crystal & case & functional & remark & result \\
\hline
TiO2 in the anatase structure & pseudomorphic (001) layer, equibiaxial strain -1%, crystal symmetry I41/amd & r2SCAN+rVV10 & not checked against measurements & average Ti–ligand bond length 1.938 Å; shortest Ti bond length 1.916 Å; Ti effective coordination number 5.9; maximum titanium offset with respect to its site in the ideal structure 0.00 Å; maximum oxygen offset with respect to its site in the ideal structure 0.02 Å \\
Ca-doped anatase TiO2 with 2 Ca substituting for Ti and 2 oxygen vacancies per 8 formula units & space group P-1, lowest-energy configuration sampled, fully relaxed at zero pressure & r2SCAN+rVV10 & not checked against measurements; the anatase cell is probably only metastable; the anatase cell is partly reconstructed & average Ti–ligand bond length 1.869 Å; shortest Ti bond length 1.722 Å; Ti effective coordination number 4.4; maximum titanium offset with respect to its site in the ideal structure 0.57 Å; average Ca–ligand bond length 2.306 Å; shortest Ca bond length 2.196 Å \\